Computed values

Calculations on gaseous YCl2(OEt) with PBE0-D3(BJ) yield a permanent dipole moment of 3.38 D, an energy of the highest occupied molecular orbital of -8.25 eV, a calculated HOMO-LUMO separation of 5.99 eV, an E_ZPVE of 188.3 kJ/mol, a standard entropy S° at 298 K of 421 J/(mol K) and a harmonic frequency of the mode with the highest IR intensity of 1194 cm-1.

With PBE0-D3(BJ), we obtain for gaseous AuCl(NMe3) a permanent dipole moment of 8.70 D, an energy of the highest occupied molecular orbital of -6.82 eV, a calculated HOMO-LUMO separation of 6.21 eV, an E_ZPVE of 328.0 kJ/mol, a standard entropy S° at 298 K of 378 J/(mol K) and a harmonic frequency of the mode with the highest IR intensity of 3022 cm-1.

With PBE0-D3(BJ), we obtain for gaseous Mn(MeCp)(CO)3 a permanent dipole moment of 3.77 D, an energy of the highest occupied molecular orbital of -6.80 eV, a calculated HOMO-LUMO separation of 6.32 eV, an E_ZPVE of 368.0 kJ/mol, a standard entropy S° at 298 K of 459 J/(mol K) and a harmonic frequency of the mode with the highest IR intensity of 2060 cm-1.

Calculations on a single gas-phase pair of neutral In and Lu atoms (most stable electronic state found, plus sign indicates excess positive charge on the Lu side) with scalar-relativistic r²SCAN yield a net electric dipole at a pair distance of 1.5 Å of 4.14 D, a net electric dipole at a pair distance of 1.6 Å of 3.82 D, a net electric dipole at a pair distance of 1.8 Å of 3.42 D, a net electric dipole at a pair distance of 2 Å of 1.01 D, a net electric dipole at a pair distance of 2.2 Å of 1.31 D and a net electric dipole at a pair distance of 2.4 Å of 1.64 D.

With ωB97X-D3(BJ), we obtain for gaseous MoH(OSiF(OSiH3)2)(CO)5 a total dipole moment of 2.93 D.

With PBE0-D3(BJ), we obtain for gaseous LaCp2(OH) a permanent dipole moment of 0.94 D, an energy of the highest occupied molecular orbital of -6.34 eV, a calculated HOMO-LUMO separation of 5.10 eV, an E_ZPVE of 468.8 kJ/mol, a standard entropy S° at 298 K of 482 J/(mol K) and a harmonic frequency of the mode with the highest IR intensity of 782 cm-1.

With PBE0-D3(BJ), we obtain for gaseous ZnMe(OEt) a permanent dipole moment of 1.47 D, an energy of the highest occupied molecular orbital of -7.06 eV, a calculated HOMO-LUMO separation of 6.63 eV, an E_ZPVE of 276.1 kJ/mol, a standard entropy S° at 298 K of 381 J/(mol K) and a harmonic frequency of the mode with the highest IR intensity of 1181 cm-1.

Calculations on gaseous NbHCl4 with ωB97X-D3(BJ) yield a total dipole moment of 0.23 D.

Calculations on gaseous HfCp2Cl2 with PBE0-D3(BJ) yield a permanent dipole moment of 4.44 D, an energy of the highest occupied molecular orbital of -6.93 eV, a calculated HOMO-LUMO separation of 5.45 eV, an E_ZPVE of 452.5 kJ/mol, a standard entropy S° at 298 K of 475 J/(mol K) and a harmonic frequency of the mode with the highest IR intensity of 834 cm-1.

Calculations on gaseous CrI2 (name: chromium diiodide) with ωB97M-V without VV10//ωB97X-D3(BJ) yield a permanent dipole moment of 2.12 D.

Calculations on gaseous GaCp3 with PBE0-D3(BJ) yield a permanent dipole moment of 0.00 D, an energy of the highest occupied molecular orbital of -6.36 eV, a calculated HOMO-LUMO separation of 5.57 eV, an E_ZPVE of 655.6 kJ/mol, a standard entropy S° at 298 K of 514 J/(mol K) and a harmonic frequency of the mode with the highest IR intensity of 870 cm-1.

Calculations on gaseous Ga(tBu)3 (name: tris(tert-butyl)gallium) with ωB97M-V without VV10//ωB97X-D3(BJ) yield a permanent dipole moment of 0.11 D.

Calculations on a single gas-phase pair of neutral Ag and Cs atoms (most stable electronic state found, plus sign indicates excess positive charge on the Cs side) with scalar-relativistic r²SCAN yield a net electric dipole at a pair distance of 2.4 Å of 7.32 D and a net electric dipole at a pair distance of 2.6 Å of 7.73 D.

Calculations on gaseous MoO(OH)Br2Cl with ωB97X-D3(BJ) yield a total dipole moment of 1.99 D.

With ωB97M-V without VV10//ωB97X-D3(BJ), we obtain for gaseous ZrF2Cl2 (name: dichlorodifluorozirconium) a permanent dipole moment of 0.04 D.

With scalar-relativistic r²SCAN, we obtain for an isolated pair of neutral Kr and Os atoms (lowest electronic state found, positive if the Os end is positive) a net electric dipole at a pair distance of 2.4 Å of -3.03 D, a net electric dipole at a pair distance of 2.6 Å of -2.53 D, a net electric dipole at a pair distance of 2.8 Å of -2.03 D, a net electric dipole at a pair distance of 3 Å of -1.56 D and a net electric dipole at a pair distance of 3.25 Å of -1.07 D.

Calculations on gaseous Zr(MeCp)2 (name: bis(methylcyclopentadienyl)zirconium) with ωB97M-V without VV10//ωB97X-D3(BJ) yield a permanent dipole moment of 0.55 D.

With rev-vdW-DF2, we obtain for gaseous Mo(C12H21N2)2(NtBu)O (C12H21N2 has SMILES Cc1c(C(C)(C)C)n[n-]c1C(C)(C)C) (from the crystal with space group P-1, 4 formula units per primitive cell) a permanent dipole moment of 2.63 D, a mean r(Mo–O) of 1.714 angstrom and a mean r(Mo–N) of 2.076 angstrom.

With ωB97M-V without VV10//ωB97X-D3(BJ), we obtain for gaseous Ge(SH)4 (name: tetrakis(sulfanyl)germane) a permanent dipole moment of 0.01 D.

With scalar-relativistic r²SCAN, we obtain for an isolated pair of neutral Mg and Cs atoms (lowest electronic state found, positive if the Cs end is positive) a net electric dipole at a pair distance of 1.8 Å of 6.45 D, a net electric dipole at a pair distance of 2 Å of 6.83 D, a net electric dipole at a pair distance of 2.2 Å of 7.06 D, a net electric dipole at a pair distance of 2.4 Å of 7.20 D, a net electric dipole at a pair distance of 2.6 Å of 7.35 D and a net electric dipole at a pair distance of 2.8 Å of 7.58 D.

With scalar-relativistic r²SCAN, we obtain for a single gas-phase pair of neutral P and Cr atoms (most stable electronic state found, plus sign indicates excess positive charge on the Cr side) a net electric dipole at a pair distance of 0.5 Å of 4.12 D, a net electric dipole at a pair distance of 0.6 Å of 2.20 D, a net electric dipole at a pair distance of 0.7 Å of 1.72 D, a net electric dipole at a pair distance of 0.8 Å of 1.77 D, a net electric dipole at a pair distance of 0.9 Å of 2.20 D and a net electric dipole at a pair distance of 1 Å of 2.52 D.

With ωB97X-D3(BJ), we obtain for gaseous CoH(SiH3)(CO)3 a total dipole moment of 0.39 D.

With scalar-relativistic r²SCAN, we obtain for a single gas-phase pair of neutral S and As atoms (most stable electronic state found, plus sign indicates excess positive charge on the As side) a net electric dipole at a pair distance of 0.5 Å of -2.61 D, a net electric dipole at a pair distance of 0.6 Å of -1.60 D, a net electric dipole at a pair distance of 0.7 Å of -0.08 D, a net electric dipole at a pair distance of 0.8 Å of -0.16 D, a net electric dipole at a pair distance of 0.9 Å of -0.32 D and a net electric dipole at a pair distance of 1 Å of -0.54 D.

Calculations on an isolated pair of neutral Sn and Te atoms (lowest electronic state found, positive if the Te end is positive) with scalar-relativistic r²SCAN yield a net electric dipole at a pair distance of 1.4 Å of 1.11 D, a net electric dipole at a pair distance of 1.5 Å of 1.02 D, a net electric dipole at a pair distance of 1.6 Å of 0.89 D, a net electric dipole at a pair distance of 1.8 Å of 0.46 D, a net electric dipole at a pair distance of 2 Å of -0.17 D and a net electric dipole at a pair distance of 2.2 Å of -0.95 D.

Calculations on an isolated pair of neutral Fe and Mo atoms (lowest electronic state found, positive if the Mo end is positive) with scalar-relativistic r²SCAN yield a net electric dipole at a pair distance of 1.2 Å of 0.56 D, a net electric dipole at a pair distance of 1.3 Å of 0.65 D, a net electric dipole at a pair distance of 1.4 Å of 0.76 D, a net electric dipole at a pair distance of 1.5 Å of 0.86 D, a net electric dipole at a pair distance of 1.6 Å of 0.92 D and a net electric dipole at a pair distance of 1.8 Å of 1.02 D.

Calculations on gaseous SeBr3 (name: selenium tribromide) with ωB97M-V without VV10//ωB97X-D3(BJ) yield a permanent dipole moment of 1.00 D.

With scalar-relativistic r²SCAN, we obtain for a single gas-phase pair of neutral O and Ar atoms (most stable electronic state found, plus sign indicates excess positive charge on the Ar side) a net electric dipole at a pair distance of 2.4 Å of 0.50 D, a net electric dipole at a pair distance of 2.6 Å of 0.32 D and a net electric dipole at a pair distance of 2.8 Å of 0.20 D.

Calculations on gaseous Si(O)Me (name: methyloxosilicon) with ωB97M-V without VV10//ωB97X-D3(BJ) yield a permanent dipole moment of 4.25 D.

Calculations on an isolated pair of neutral C and Re atoms (lowest electronic state found, positive if the Re end is positive) with scalar-relativistic r²SCAN yield a net electric dipole at a pair distance of 0.5 Å of -1.51 D, a net electric dipole at a pair distance of 0.6 Å of -1.22 D, a net electric dipole at a pair distance of 0.7 Å of -0.79 D, a net electric dipole at a pair distance of 0.8 Å of -2.06 D, a net electric dipole at a pair distance of 0.9 Å of 1.13 D and a net electric dipole at a pair distance of 1 Å of -0.70 D.

Calculations on gaseous ReCl(CO)5 with PBE0-D3(BJ) yield a permanent dipole moment of 2.78 D, an energy of the highest occupied molecular orbital of -7.33 eV, a calculated HOMO-LUMO separation of 4.77 eV, an E_ZPVE of 115.8 kJ/mol, a standard entropy S° at 298 K of 477 J/(mol K) and a harmonic frequency of the mode with the highest IR intensity of 2142 cm-1.

With PBE0-D3(BJ), we obtain for gaseous Lu(NH2)3 a permanent dipole moment of 0.00 D, an energy of the highest occupied molecular orbital of -6.48 eV, a calculated HOMO-LUMO separation of 5.21 eV, an E_ZPVE of 189.6 kJ/mol, a standard entropy S° at 298 K of 358 J/(mol K) and a harmonic frequency of the mode with the highest IR intensity of 496 cm-1.

Calculations on gaseous Zr(OMe)4(PMe3) with PBE0-D3(BJ) yield a permanent dipole moment of 3.06 D, an energy of the highest occupied molecular orbital of -6.57 eV, a calculated HOMO-LUMO separation of 6.22 eV, an E_ZPVE of 730.5 kJ/mol, a standard entropy S° at 298 K of 700 J/(mol K) and a harmonic frequency of the mode with the highest IR intensity of 1215 cm-1.